Q: What does r2SCAN+rVV10 give for C18H32CdN6O8 (C2)?
A: The hole effective mass along b is 8.2 m₀ and the mh* (8° from c) is 8.2 m₀.

Task: estimate the r2SCAN+rVV10 result for CaGa2Te4 (I422).
Answer: ab-plane hole mass 0.84 m₀ and effective hole mass along the crystallographic c axis 0.18 m₀

Q: What does r2SCAN+U give for monoclinic VB2O4 (C2/c)?
A: The mh* (5° from c) is 4.0 m₀, the hole effective mass at 5° from the normal to the bc plane is 15 m₀ and the hole effective mass along b is 15 m₀.

Q: What does r2SCAN+rVV10 give for tetragonal ordered Mg0.25Hg0.25Cd0.5Se (I-42m)?
A: The ab-plane hole mass is 0.86 m₀ and the effective hole mass along the crystallographic c axis is 0.85 m₀.

Q: What does r2SCAN+rVV10 give for tetragonal PmRbTe4 (P4/nbm)?
A: The ab-plane hole mass is 0.27 m₀ and the effective hole mass along the crystallographic c axis is 32 m₀.

Task: estimate the r²SCAN result for trigonal Al2Y6SiS14 (P3).
Answer: ab-plane hole mass 1.9 m₀ and effective hole mass along the crystallographic c axis 9.3 m₀

Q: What does r²SCAN give for tetragonal ordered Ge0.75Si0.25 (P-4m2)?
A: The ab-plane hole mass is 0.24 m₀ and the effective hole mass along the crystallographic c axis is 0.26 m₀.

Q: What does r2SCAN+rVV10 give for monoclinic DyTb2K3Se6 (C2/m)?
A: The hole effective mass along b is 0.50 m₀, the mh* along a is 0.50 m₀ and the hole effective mass mh* normal to the (001) plane is 2.9 m₀.

Q: What does r2SCAN+U+rVV10 give for hexagonal Mo2Cs3Cl9 (P6_3/mmc)?
A: The ab-plane hole mass is 4.4 m₀.

Task: estimate the r²SCAN result for monoclinic VNaTeO5 (P2_1/c).
Answer: hole effective mass at 15° from the normal to the bc plane 2.2 m₀, mh* (15° from c) 3.5 m₀ and hole effective mass along b 8.8 m₀

Q: What does r2SCAN+U give for monoclinic MoGa2MnO6 (C2/c)?
A: The hole mass along an axis tilted 12° from [101] is 4.8 m₀, the hole effective mass along b is 6.3 m₀ and the hole mass along an axis tilted 21° from [10−1] is 13 m₀.

Q: What does r2SCAN+rVV10 give for triclinic C12H12Cl4N2O2Pu (P-1)?
A: The hole mass along an axis tilted 7° from [10−1] is 11 m₀ and the hole mass along an axis tilted 12° from [111] is 46 m₀.

Task: estimate the r2SCAN+rVV10 result for trigonal SnScCsI6 (P312).
Answer: ab-plane hole mass 5.5 m₀ and effective hole mass along the crystallographic c axis 20 m₀

Task: estimate the r²SCAN result for orthorhombic RhPO4 (Imma).
Answer: hole effective mass along b 3.1 m₀, effective hole mass along the crystallographic c axis 3.3 m₀ and mh* along a 4.7 m₀

Task: estimate the r²SCAN result for monoclinic UP2O8I (C2/m).
Answer: hole effective mass along b 2.5 m₀ and mh* along a 8.3 m₀

Q: What does r2SCAN+rVV10 give for triclinic C14H22CoN4O10 (P-1)?
A: The hole effective mass at 17° from the normal to the ab plane is 10 m₀ and the mh* along a is 49 m₀.

Q: What does r²SCAN give for melilite-type ZnBa2Ge2OS6?
A: The ab-plane hole mass is 2.2 m₀ and the effective hole mass along the crystallographic c axis is 17 m₀.

Q: What does r2SCAN+rVV10 give for trigonal Ca2SrP2 (P-3m1)?
A: The ab-plane hole mass is 3.1 m₀ and the effective hole mass along the crystallographic c axis is 0.53 m₀.

Task: estimate the r2SCAN+rVV10 result for RbNaAl2Cl8 (R-3).
Answer: ab-plane hole mass 13 m₀ and effective hole mass along the crystallographic c axis 7.4 m₀

Task: estimate the r²SCAN result for monoclinic Pa2AlMnO8 (C2/m).
Answer: hole effective mass at 2° from the normal to the bc plane 0.57 m₀, hole effective mass along b 4.2 m₀ and mh* (2° from c) 9.6 m₀

Q: What does r²SCAN give for monoclinic TiPaLiO5 (C2/c)?
A: The effective mass of holes in the [101] direction is 3.0 m₀, the hole effective mass along b is 6.1 m₀ and the hole mass along an axis tilted 13° from [10−1] is 6.6 m₀.

Task: estimate the r²SCAN result for orthorhombic Ti3Nd2BaO10 (Cmcm).
Answer: mh* along a 0.69 m₀ and effective hole mass along the crystallographic c axis 5.2 m₀

Q: What does r2SCAN+U give for Ca2HfMoO6 (P21/c)?
A: The mh* along a is 1.8 m₀ and the hole effective mass along b is 11 m₀.

Q: What does r2SCAN+rVV10 give for trigonal Bi2Ca2Se5 (P-3m1)?
A: The ab-plane hole mass is 0.60 m₀ and the effective hole mass along the crystallographic c axis is 2.0 m₀.